First-principles data

P at the Σ3 (112)[1-10] symmetric tilt grain boundary in bcc Mo, substituting on the most compressed Mo site, one solute atom per 0.73 nm²
functional: r2SCAN meta-GGA
remark: this method missed its lab check
E_seg relative to a substitutional site in bulk Mo (negative if bound): 0.01 eV